DFT results

zinc-blende AlP in F-43m, Gd on Al's site | DD-RSH-CAM | r_min(Gd–P), charge state q = +2 2.74 Å | off-center distance of the Gd dopant, charge state +2 0.94 Å | r_min(Gd–P), charge state q = +1 2.66 Å | off-center distance of the Gd dopant, charge state +1 0.62 Å | r_min(Gd–P), charge state q = 0 2.63 Å | off-center distance of the Gd dopant, charge state 0 0.19 Å